First-principles data

Calculations on a bilayer of H-MoSTe (Te-Mo-S from the bottom) on MoSe2 in AbA CbC stacking (sites lettered from the bottom, anions in capitals, strained to a common lattice) with rev-vdW-DF2 (remark: not checked against measurements) yield a potential step (top vacuum minus bottom vacuum) of -1281.6 mV, an interlayer shear frequency ω$_{S}$ in the rigid-layer model of 9.3 cm⁻¹ and a LB mode frequency (rigid-layer approximation) of 26.6 cm⁻¹.
With rev-vdW-DF2, we obtain for an α-In$_{2}$Se$_{3}$-like Ga$_{2}$S$_{3}$ homobilayer in AbBcA BaCcB registry (bottom layer tetrahedral side down, top layer tetrahedral side up) (stacking listed bottom to top, anions in uppercase) (remark: not checked against measurements) a potential step (top vacuum minus bottom vacuum) of 35.1 mV, an interlayer shear frequency ω$_{S}$ in the rigid-layer model of 16.0 cm⁻¹, a LB mode frequency (rigid-layer approximation) of 28.5 cm⁻¹ and an electrostatic potential offset Δφ of the upper layer relative to the lower (averaged over atomic positions) of 32.5 mV.
With optB86b-vdW, we obtain for a rhombohedral-stacked WSe$_{2}$ bilayer in the AbA BcB configuration (-2% in-plane biaxial strain, sites labeled bottom to top, uppercase for anions and lowercase for cations) (remark: not checked against measurements) a potential step (top vacuum minus bottom vacuum) of -42.2 mV, an interlayer shear frequency ω$_{S}$ in the rigid-layer model of 14.0 cm⁻¹, a LB mode frequency (rigid-layer approximation) of 24.4 cm⁻¹, a VB splitting at K (top two bands) of 49 meV and an electrostatic potential offset Δφ of the upper layer relative to the lower (averaged over atomic positions) of -39.7 mV.
With rev-vdW-DF2 in Quantum ESPRESSO on VASP's geometries, we obtain for monolayer WSSe (Se-W-S from bottom to top) on monolayer MoSe$_{2}$ with AbA BcB stacking (sites labeled bottom to top, uppercase for anions and lowercase for cations, strained to the same lattice parameter) (remark: not checked against measurements; a Janus layer's step is sensitive to this code's pseudopotentials) a potential step (top vacuum minus bottom vacuum) of -649.4 mV.
Calculations on a parallel bilayer of SnS2 on H-MoTe2 in AbA AbC stacking (sites labeled bottom to top, uppercase for anions and lowercase for cations, strained to the same lattice parameter) with optB86b-vdW (remark: not checked against measurements; rough, as the gap is nearly or fully closed) yield a potential step (top vacuum minus bottom vacuum) of -200.8 mV.
With HSE06-D3(BJ) on r2SCAN+rVV10 geometries, we obtain for a 3-layer stack of BN in Ab Ca Ac stacking (stacking listed bottom to top, anions in uppercase) (remark: not checked against measurements) a potential step (top vacuum minus bottom vacuum) of -113.3 mV and an out-of-plane 2D polarization (positive upward) of -1.003 pC/m.
Calculations on an antiparallel bilayer of PtSe2 in AbC AcB stacking (at +4% biaxial strain, sites lettered from the bottom, anions in capitals) with optB86b-vdW (remark: not checked against measurements) yield a potential step (top vacuum minus bottom vacuum) of 78.7 mV, an interlayer shear frequency ω$_{S}$ in the rigid-layer model of 18.5 cm⁻¹, a LB mode frequency (rigid-layer approximation) of 30.8 cm⁻¹ and an electrostatic potential offset Δφ of the upper layer relative to the lower (averaged over atomic positions) of 64.5 mV.
Calculations on a parallel bilayer of PtS2 on GaS in AbbA AbC stacking (sites labeled bottom to top, uppercase for anions and lowercase for cations, strained to the same lattice parameter) with rev-vdW-DF2 (remark: not checked against measurements) yield a potential step (top vacuum minus bottom vacuum) of -69.2 mV.